DFT results

HfNbRuZn (I4/mmm), under +2.25% shear between [001] and [110] by BEEF-vdW => theoretical band gap 0.00 eV
CdTiSeO6 (P312) by evGW0@PBEsol => theoretical direct band gap 4.148 eV